With PET-OMAD-S (machine-learned potential), we obtain for triclinic Ba4Ca4Ga3Sn (P1) a highest Γ-point phonon frequency of the simulation cell of 171.2 cm^-1 and a ΔE_mix vs. C2/m BaCaGa and C2/m BaCaSn of 0.181 meV atom⁻¹.
With r²SCAN, we obtain for Ag4SiGeSe5S (Cm) a highest Γ-point phonon frequency of the simulation cell of 448.8 cm^-1 and a ΔE_mix vs. Cm Ag4SiGeSe6 and Cm Ag4SiGeS6 of 12.84 meV atom⁻¹.
Calculations on Mg3Zn3GeO8 (C2/m) with r²SCAN yield a highest Γ-point phonon frequency of the simulation cell of 619.1 cm^-1 and a ΔE_mix vs. Fm-3m Mg6GeO8 and Fm-3m Zn6GeO8 of -2.240 meV atom⁻¹.
With r2SCAN+D3(BJ)-ATM, we obtain for orthorhombic Rb3ClIBr (Imm2) a highest Γ-point phonon frequency of the simulation cell of 126.2 cm^-1 and a ΔE_mix vs. Immm Rb3ClBr2 and Immm Rb3ClI2 of 5.703 meV atom⁻¹.
Calculations on orthorhombic K2AuBr2Cl2 (Cmmm) with HSEsol yield a highest Γ-point phonon frequency of the simulation cell of 278.1 cm^-1 and a ΔE_mix vs. P4/mmm K2AuBr4 and P4/mmm K2AuCl4 of -0.507 meV atom⁻¹.
With MACE-MPA-0 (machine-learned potential), we obtain for tetragonal CrNi4 (I4/m) a highest Γ-point phonon frequency of the simulation cell of 256.1 cm^-1.
Calculations on orthorhombic PbSeS (Pmn2_1) with WC yield a highest Γ-point phonon frequency of the simulation cell of 363.1 cm^-1.
Calculations on orthorhombic ordered Zr3Se0.5S1.5 (Amm2) with r2SCAN+D3(BJ) yield a highest Γ-point phonon frequency of the simulation cell of 314.2 cm^-1 and a ΔE_mix vs. I4/mmm Zr3Se2 and I4/mmm Zr3S2 of 12.60 meV atom⁻¹.
Calculations on In2GaAlAs4 (Pm) with MACE-MPA-0 (machine-learned potential) yield a highest Γ-point phonon frequency of the simulation cell of 332.9 cm^-1 and a ΔE_mix vs. Amm2 In3AlAs4 and Amm2 Ga3AlAs4 of 18.17 meV atom⁻¹.
Calculations on cubic LiVCoAl (F-43m) with HSE06 yield a highest Γ-point phonon frequency of the simulation cell of 551.5 cm^-1.
Calculations on tetragonal Tl2MnSnSe4 (I-42m) with MACE-MPA-0 (machine-learned potential) yield a highest Γ-point phonon frequency of the simulation cell of 229.1 cm^-1.
Calculations on La4Te2Se2HF3 (Cm) with r²SCAN yield a highest Γ-point phonon frequency of the simulation cell of 918.6 cm^-1 and a ΔE_mix vs. P-6m2 La2TeSeH2 and P-6m2 La2TeSeF2 of 2.360 meV atom⁻¹.